Simulation summary

Formula & Symmetry & Theory & Surface energy σ [J m-2] \\
\hline
MgPd$_3$Sn(001) surface & C2/c & r2SCAN & 1.09 \\